First-principles data

Zr3Mo2 in R-3m by SevenNet-0 (machine-learned potential) (remark: without LO-TO splitting) => highest phonon wavenumber at q = 0 (without LO–TO splitting) 177 cm⁻¹